Calculated properties

Q: What does r²SCAN give for Ru$_2$Rh (0 0 1) (C2/c) (film 4.2 angstroms in thickness) (remark: doubtful: it includes the strain energy of another functional's geometry)?
A: The surface formation energy is 2.52 J m-2.